The etch step (*O)3SiF + HCl(g) → (*O)2SiClF + *OH (HCl breaking the Si-O back bond) on α-quartz SiO<sub>2</sub>(10-10) with 7.6 × 10¹⁴ vicinal silanols cm⁻² (1.31 nm² surface cell) was studied in transition-state theory on HSE06-D3(BJ)//r²SCAN+rVV10 with a CCSD(T) cluster correction (remark: r2SCAN+rVV10 missed its lab check on barriers), where its log₁₀ of the barrier-crossing rate (s⁻¹ per free site) from the gas phase at 25 °C and 1 Torr equals -30.4, its log₁₀ of the barrier-crossing rate (s⁻¹ per free site) from the gas phase at 250 °C and 1 Torr equals -16.6, its log₁₀ of the barrier-crossing rate (s⁻¹ per free site) from the gas phase at 600 °C and 1 Torr equals -9.1, its log10(k/s⁻¹) for barrier crossing from the adsorbed state at 25 °C equals -28.1, its log10(k/s⁻¹) for barrier crossing from the adsorbed state at 250 °C equals -11.0 and its log10(k/s⁻¹) for barrier crossing from the adsorbed state at 600 °C equals -1.9.
Within transition-state theory on HSE06-D3(BJ)//r²SCAN+rVV10 with a ωB97M-V cluster correction, the etch step (*Ge)SiCl3 + HF(g) → *GeH + SiCl3F(g) (HF breaking the last Si-Ge back bond) on Ge(111), with one H on each top Ge atom (1.25 nm² cell) (remark: r2SCAN+rVV10 missed its lab check on barriers) is found to have a log₁₀ of the barrier-crossing rate (s⁻¹ per free site) from the gas phase at 25 °C and 1 Torr of -26.9, a log₁₀ of the barrier-crossing rate (s⁻¹ per free site) from the gas phase at 250 °C and 1 Torr of -14.1, a log₁₀ of the barrier-crossing rate (s⁻¹ per free site) from the gas phase at 600 °C and 1 Torr of -7.3 and a log10(k/s⁻¹) for barrier crossing from the adsorbed state at 25 °C of -20.5.
Within transition-state theory on HSE06-D3(BJ)//r²SCAN+rVV10 with a CCSD(T) cluster correction, the etch step (*Si)(*SiH)2Si(CH3) + HF(g) → (*Si)(*SiH)SiF(CH3) + *SiH2 (HF breaking the Si-Si chain bond) on H/Si(110) at a coverage of one H on every top-layer Si atom (1.25 nm² surface cell) (remark: r2SCAN+rVV10 missed its lab check on barriers) is found to have a log₁₀ of the barrier-crossing rate (s⁻¹ per free site) from the gas phase at 25 °C and 1 Torr of -34.6, a log₁₀ of the barrier-crossing rate (s⁻¹ per free site) from the gas phase at 250 °C and 1 Torr of -18.8, a log₁₀ of the barrier-crossing rate (s⁻¹ per free site) from the gas phase at 600 °C and 1 Torr of -10.2 and a log10(k/s⁻¹) for barrier crossing from the adsorbed state at 25 °C of -27.3.